compound	symmetry	case	functional	result
matlockite-type BaFCl	P4/nmm	+1% uniaxial strain along [110]	PET-OMAD-S (machine-learned potential)	elastic strain energy 0.331 meV/atom; longitudinal stress in uniaxial tension (+) or compression (−) 0.475 GPa
Li₄TaCo₃O₈	No. 166	[0001] axis strained uniaxially by -4.5%	CHGNet 0.3.0+D3(BJ) (machine-learned potential)	elastic strain energy 5.639 meV/atom; longitudinal stress in uniaxial tension (+) or compression (−) -4.492 GPa
Cd₂Mn₂SeTe₃	No. 8	+4.5% isotropic strain within the (001) plane	SevenNet-0+D3(BJ) (machine-learned potential)	elastic strain energy 11.62 meV/atom; average of the two in-plane principal stresses (tension taken as positive) 1.383 GPa
Li₃Co₂VO₆	No. 12	[010] axis strained uniaxially by -3%	SevenNet-l3i5 (machine-learned potential)	elastic strain energy 3.686 meV/atom; longitudinal stress in uniaxial tension (+) or compression (−) -4.655 GPa